Calculations on Ag2PtBr6 [P-3] with r2SCAN+rVV10 yield a ρ_calc of 5.92 g/cc, an energy above the convex hull of competing phases of 24 meV per atom and an E_coh of 2.76 eV/atom.
With r2SCAN+D4, we obtain for TiMoS [P4/nmm] a ρ_calc of 6.07 g/cc, an energy above the convex hull of competing phases of 120 meV per atom and a density of states at the Fermi level of 0.42 per eV per atom.